Computed values

[HLE17] ZrSrN₂ (space group R3̄m, no. 166), +1.2% equibiaxial strain in (0001): computed E_g = 0.8 eV
[HISS] Mo2AlSb3 (space group P-4m2), on the lattice of Nb2AlSb3: computed E_g = 0.0 eV
[hybrid DFT (HSE06)] GaCuLaSr (space group F4̄3m, no. 216): density of states within about 0.2 eV of the Fermi energy = 0.656 states/eV per atom, mean Fermi speed = 4.448 10⁵ m/s, polycrystalline shear modulus in the Voigt-Reuss-Hill approximation = 23.20 GPa, Young's modulus (Voigt–Reuss–Hill average) = 58.80 GPa, C11 = 66.10 GPa, C12 = 30.03 GPa
[DFT (r2SCAN)] TlCs₄I₄Cl (space group I4, no. 79), ε_[100] = +1.6%, uniaxial: lowest optical phonon frequency at Γ (imaginary shown as negative) = 23.48 1/cm
[DFT-PBEsol] ZnHg₃S₄ (space group Amm2, no. 38), at 2 GPa (remark: without LO-TO splitting): top zone-centre optical mode = 315 1/cm
[DFT (r2SCAN)] CoRh₂Mo₃ (space group P6̄m2, no. 187), at 4 GPa: volume change = -1.526 %
[DFT-PBEsol] Au₄Nb₃TaLa₂ (space group C222, no. 21): average volume per atom = 21 Å³ per atom
[hybrid DFT (HSE06)] NbW (space group P4₂/mmc, no. 131): computed E_g = 0.0 eV
[DFT-PBEsol] Bi₂In₄Sr (space group C2/m, no. 12), in the BaIn₄Bi₂ lattice: computed E_g = 0.0 eV
[DFT (r2SCAN)] MnAuSb (space group P4/nmm, no. 129) (remark: not the ground state): magnetization M = 1.5 μB/atom
[DFT (r2SCAN)] SnNi (space group P6₃/mmc, no. 194), in the IrSn lattice: magnetization M = 0.1 μB/atom
[DFT-PBEsol] SrLa2Cu (space group P4mm): C13 = 16.88 GPa, C33 = 41.47 GPa, C44 = 18.02 GPa, direction-averaged Drude plasma frequency = 3.356 eV, in-plane Drude plasma frequency = 3.473 eV, Drude ħω_p (c-axis component) = 3.110 eV
[DFT (LDA)] Zn₅Mg₃O₈ (space group P3m1, no. 156) (remark: doubtful: it includes the strain energy of another functional's geometry): formation energy per atom = -2.2 eV atom⁻¹
[hybrid DFT (HSE06)] VCu (space group Cmmm) (remark: doubtful: it includes the strain energy of another functional's geometry): formation energy per atom = 0.3 eV atom⁻¹
[DFT (LDA)] Al₄N₃P (space group Cm, no. 8): average volume per atom = 12 Å³ per atom
[PET-OMat-S (machine-learned potential)] Ti3Mo2Co (space group P4/mmm): polycrystalline shear modulus in the Voigt-Reuss-Hill approximation = 31.20 GPa, Young's modulus (Voigt–Reuss–Hill average) = 88.13 GPa, C11 = 221.7 GPa, C12 = 153.7 GPa, C13 = 128.3 GPa, C33 = 239.8 GPa
[AM05] Ca2AlTaO6 (space group Fm-3m): computed smallest valence-to-conduction band gap at the same k-point = 3.556 eV
[DFT (r2SCAN)] tellurium trioxide (space group R3̄c, no. 167), -1% equibiaxial strain in (0001): out-of-plane strain ε_⊥ for the (0001) orientation = 0.623 %
[DFT-PBEsol] gallium niobate (space group P2/c, no. 13): CBM effective mass = 1.05 m_e
[DFT-PBEsol] sodium arsenide (space group P6₃/mmc, no. 194), in the Na₃Sb lattice: average distance from each atom to its closest neighbor = 3.077 angstrom, mean distance between the arsenic site and the 11 closest atoms = 3.288 angstrom
[DFT (r2SCAN)] AlTa₃Zr₂ (space group Cmmm, no. 65) (remark: doubtful: the cell and its end members may not have kept one structure): enthalpy of mixing ΔH_mix from the Cmmm end members Ta₅Al and Zr₅Al = 122.4 meV per atom
[rVV10] Ca₂AsPS₆ (space group R3, no. 146), +0.5% equibiaxial strain in (0001): average volume per atom = 25 Å³ per atom
[PET-OMat-S (machine-learned potential)] Heusler-type trimanganese silicide, ε_[001] = -2.4%, uniaxial (remark: without LO-TO splitting): top zone-centre optical mode = 362 1/cm
[PET-OMat-S (machine-learned potential)] CuHfSrAs₂ (space group I4̄m2, no. 119): C44 = 14.93 GPa, Poisson's ratio from the Hill-averaged bulk and shear moduli = 0.322, longitudinal wave speed c_L in a polycrystal = 3.554 km/s, polycrystalline shear wave velocity = 1.823 km/s, θ_D from the mean sound velocity = 215.1 K
[DFT-PBEsol] BiCs₂OF₅ (space group I4mm, no. 107): CBM effective mass = 1.23 m_e
[r²SCAN+D3(BJ)] WMoTa₂S₈ (space group P1, no. 1) (remark: doubtful: the cells may differ in a second way, such as a distortion that only some of them made, so their differences needn't come from the stated change): computed E_g = 0.0 eV
[DFT-PBEsol] InAgMg₂Ba (space group I4mm, no. 107): lowest optical phonon frequency at Γ (imaginary shown as negative) = 72.29 1/cm
[r²SCAN+D4] Bi₄Se₄IBr₂Cl (space group Cm, no. 8) (remark: doubtful: it includes the strain energy of another functional's geometry): enthalpy of mixing ΔH_mix from the Pm end members Bi₂Se₂IBr and Bi₂Se₂BrCl = 2.720 meV per atom
[DFT-PBEsol] Ga₃InAs₄ (space group Pmm2, no. 25): formation energy per atom = -0.3 eV atom⁻¹
[hybrid DFT (HSE06)] TiW₂ (space group Cmmm, no. 65) (remark: doubtful: it includes the strain energy of another functional's geometry): formation energy per atom = 0.1 eV atom⁻¹
[DFT (r2SCAN)] ZnCu₂GeS₂Se₂ (space group Fmm2, no. 42): formation energy per atom = -0.5 eV atom⁻¹
[DFT-PBEsol] In₃V₄ (space group P6/mmm, no. 191), in the Ti₄In₃ lattice (remark: doubtful: the pseudopotential, basis or grid may have caused an error; without LO-TO splitting): top zone-centre optical mode = 365 1/cm